First-principles data

We ran GGA-PBEsol on CsCl-type AgBr (Pm-3m) and found that its elastic constant C11 is 94.31 GPa, its elastic constant C12 is 37.48 GPa and its elastic constant C44 is -14.18 GPa.
We ran SevenNet-0 (machine-learned potential) on PbLaAlO$_{4}$ (I4mm) and found that its elastic constant C11 is 207.3 GPa, its elastic constant C12 is 86.52 GPa, its elastic constant C13 is 96.29 GPa, its elastic constant C33 is 153.0 GPa and its elastic constant C44 is -23.68 GPa.
We ran GGA-PBE on NiPt (Pm-3m) (remark: doubtful: the cell is unstable against strain in DFT) and found that its elastic constant C11 is 173.2 GPa, its elastic constant C12 is 240.2 GPa and its elastic constant C44 is 131.5 GPa.
When CrFe2Ni (P4mm) is calculated with PET-OMat-S (machine-learned potential), the elastic constant C11 is 306.9 GPa, the elastic constant C12 is 26.77 GPa, the elastic constant C13 is 75.85 GPa, the elastic constant C33 is 75.12 GPa and the elastic constant C44 is 90.58 GPa.
We ran PET-OMat-S (machine-learned potential) on Ta$_{3}$C$_{2}$ (P6$_{3}$/mmc) and found that its elastic constant C11 is 376.1 GPa, its elastic constant C12 is 116.9 GPa, its elastic constant C13 is 187.0 GPa, its elastic constant C33 is 413.3 GPa and its elastic constant C44 is -602.2 GPa.
We ran MACE-MPA-0 (machine-learned potential) on RbCuVN$_{2}$ (P-4m2) and found that its elastic constant C11 is 126.7 GPa, its elastic constant C12 is 65.54 GPa, its elastic constant C13 is 16.04 GPa, its elastic constant C33 is 75.34 GPa and its elastic constant C44 is -24.46 GPa.
When Pt (Fm-3m) is calculated with GFN1-xTB (tight binding), the elastic constant C11 is 198.9 GPa, the elastic constant C12 is 190.8 GPa and the elastic constant C44 is -28.24 GPa. In the lab, it shows a C11 of 347 GPa (cubic, single crystal, 298 K), a C12 of 251 GPa (cubic, single crystal, 298 K) and a C44 of 76.5 GPa (fcc).
When CdPbSe$_{2}$ (P-4m2) is calculated with MACE-MPA-0 (machine-learned potential) (remark: doubtful: the cell is unstable against strain in DFT), the elastic constant C11 is 39.26 GPa, the elastic constant C12 is 24.47 GPa, the elastic constant C13 is 29.69 GPa, the elastic constant C33 is 43.78 GPa and the elastic constant C44 is -7.82 GPa.
We ran PET-OMat-S (machine-learned potential) on BaLa3Sb3S (P-6m2) and found that its elastic constant C11 is 45.49 GPa, its elastic constant C12 is 55.75 GPa, its elastic constant C13 is 13.26 GPa, its elastic constant C33 is 85.51 GPa and its elastic constant C44 is 14.12 GPa.
We ran PBE+D3(BJ) on LaAlS$_{3}$ (I-4m2) and found that its elastic constant C11 is 137.2 GPa, its elastic constant C12 is 57.23 GPa, its elastic constant C13 is 33.94 GPa, its elastic constant C33 is 127.3 GPa and its elastic constant C44 is -49.39 GPa.
When RuCu$_{2}$ (Fm-3m) (on the lattice of CoCu2) is calculated with PET-OMat-S (machine-learned potential), the elastic constant C11 is 207.8 GPa, the elastic constant C12 is 236.5 GPa and the elastic constant C44 is -38.10 GPa.
When B$_{4}$N$_{3}$P (P-6m2) is calculated with SevenNet-l3i5+D3(BJ) (machine-learned potential) (remark: doubtful: it relaxed to a cell whose proportions differ from the given one's by over 8%), the elastic constant C11 is 1383 GPa, the elastic constant C12 is 1515 GPa, the elastic constant C13 is 62.33 GPa, the elastic constant C33 is 83.89 GPa and the elastic constant C44 is 6.21 GPa.
When ScBN$_{2}$ (P3m1) is calculated with SevenNet-l3i5 (machine-learned potential), the elastic constant C11 is 182.8 GPa, the elastic constant C12 is 194.5 GPa, the elastic constant C13 is 109.2 GPa, the elastic constant C33 is 324.1 GPa and the elastic constant C44 is -56.34 GPa.
We ran SevenNet-l3i5 (machine-learned potential) on RuCoNi2 (F-43m) and found that its elastic constant C11 is 192.1 GPa, its elastic constant C12 is 244.6 GPa and its elastic constant C44 is 143.1 GPa.
We ran PET-OMat-S (machine-learned potential) on AuBiSe$_{2}$ (R-3m) and found that its elastic constant C11 is 77.71 GPa, its elastic constant C12 is 72.14 GPa, its elastic constant C13 is 51.87 GPa, its elastic constant C33 is 72.25 GPa and its elastic constant C44 is -14.29 GPa.
When IrNiGe (P6$_{3}$/mmc) is calculated with PET-OMat-S (machine-learned potential), the elastic constant C11 is 24.91 GPa, the elastic constant C12 is 504.0 GPa, the elastic constant C13 is 122.3 GPa, the elastic constant C33 is 271.6 GPa and the elastic constant C44 is 1.11 GPa.
We ran r2SCAN meta-GGA on fcc Fe (remark: not the ground state; doubtful) and found that its elastic constant C11 is 111.2 GPa, its elastic constant C12 is 202.9 GPa and its elastic constant C44 is 73.93 GPa. When Fe (Fm-3m) is measured, the C11 is 154 GPa (fcc, 1428 K), the C12 is 122 GPa (fcc, 1428 K) and the C44 is 77 GPa (γ (fcc), single crystal, 1428 K, adiabatic, approximate).
When ordered In$_{0.5}$Ga$_{0.5}$S (P-6m2) (on the lattice of InGaSe2) is calculated with SevenNet-0+D3(BJ) (machine-learned potential), the elastic constant C11 is 54.19 GPa, the elastic constant C12 is 15.34 GPa, the elastic constant C13 is -2.18 GPa, the elastic constant C33 is -1.20 GPa and the elastic constant C44 is 4.05 GPa.
We ran SevenNet-l3i5 (machine-learned potential) on Cu$_{2}$NiPb (Fm-3m) and found that its elastic constant C11 is 79.67 GPa, its elastic constant C12 is 104.4 GPa and its elastic constant C44 is 26.36 GPa.
When MgCo2O3 (P3m1) is calculated with GGA-PBE (remark: not the ground state; doubtful), the elastic constant C11 is 169.4 GPa, the elastic constant C12 is 97.82 GPa, the Poisson's ratio (Hill average) is 0.396 and the longitudinal speed of sound in a polycrystal is 5.922 km/s.
When MgTiO$_{3}$ (P4mm) is calculated with GGA-PBE (remark: doubtful: the cell is unstable against strain in DFT), the elastic constant C11 is 157.0 GPa, the elastic constant C12 is 33.89 GPa, the elastic constant C13 is 33.36 GPa, the elastic constant C33 is 64.96 GPa and the elastic constant C44 is -100.5 GPa.
When ordered Pd$_{2}$Ge$_{0.5}$Si$_{0.5}$ (P-6m2) is calculated with MACE-MPA-0 (machine-learned potential), the elastic constant C11 is 176.8 GPa, the elastic constant C12 is 239.3 GPa, the elastic constant C13 is 120.6 GPa, the elastic constant C33 is 183.1 GPa and the elastic constant C44 is 30.60 GPa.
When ordered Mg$_{2}$Ge$_{0.5}$Sn$_{0.5}$O$_{4}$ (P3m1) is calculated with rigid-ion Morse (force field), the elastic constant C11 is 114.3 GPa, the elastic constant C12 is 94.87 GPa, the elastic constant C13 is 59.98 GPa, the elastic constant C33 is 271.1 GPa and the elastic constant C44 is 20.24 GPa.
When SrCdP (P-6m2) is calculated with PET-OMat-S (machine-learned potential), the elastic constant C11 is 58.66 GPa, the elastic constant C12 is 58.74 GPa, the elastic constant C13 is 17.33 GPa, the elastic constant C33 is 65.85 GPa and the elastic constant C44 is 25.61 GPa.
When Cu2AlSe2 (I4/mmm) is calculated with GGA-PBEsol (remark: doubtful: the cell is unstable against strain in DFT), the elastic constant C11 is 96.09 GPa, the elastic constant C12 is 27.38 GPa, the elastic constant C13 is 41.02 GPa, the elastic constant C33 is 143.3 GPa and the elastic constant C44 is -37.78 GPa.
We ran MACE-MPA-0 (machine-learned potential) on ZnIn$_{5}$ (R32) and found that its elastic constant C11 is 39.67 GPa, its elastic constant C12 is 40.50 GPa, its elastic constant C13 is 31.31 GPa, its elastic constant C33 is 43.18 GPa and its elastic constant C44 is -3.54 GPa.
We ran PBE+D3(BJ) on MgHfO$_{3}$ (P4mm) (remark: doubtful: the cell is unstable against strain in DFT) and found that its elastic constant C11 is 214.0 GPa, its elastic constant C12 is 28.91 GPa, its elastic constant C13 is 90.92 GPa, its elastic constant C33 is 99.37 GPa and its elastic constant C44 is -114.7 GPa.
When NiW$_{2}$ (Fm-3m) is calculated with SevenNet-l3i5 (machine-learned potential) (remark: doubtful: the cell is unstable against strain in DFT), the elastic constant C11 is 202.7 GPa, the elastic constant C12 is 240.0 GPa and the elastic constant C44 is 11.97 GPa.
When LaHf$_{2}$TaO$_{8}$ (I-4) is calculated with MACE-MPA-0 (machine-learned potential), the elastic constant C11 is 253.4 GPa, the elastic constant C12 is 102.2 GPa, the elastic constant C13 is 95.38 GPa, the elastic constant C33 is 221.9 GPa and the elastic constant C44 is 7.27 GPa.
When NiV2 (Fm-3m) is calculated with PET-OMat-S (machine-learned potential), the elastic constant C11 is 151.1 GPa, the elastic constant C12 is 136.1 GPa and the elastic constant C44 is -5.73 GPa.
We ran SevenNet-l3i5 (machine-learned potential) on NaCuRe$_{2}$O$_{8}$ (I-4) and found that its elastic constant C11 is 34.49 GPa, its elastic constant C12 is 46.10 GPa, its elastic constant C13 is 38.63 GPa, its elastic constant C33 is 41.90 GPa and its elastic constant C44 is -5.97 GPa.
When Pt$_{2}$Pd$_{3}$Ge$_{2}$V$_{3}$ (P3m1) is calculated with PET-OMat-S (machine-learned potential), the elastic constant C11 is 111.2 GPa, the elastic constant C12 is 121.2 GPa, the elastic constant C13 is 109.1 GPa, the elastic constant C33 is 184.6 GPa and the elastic constant C44 is 41.54 GPa.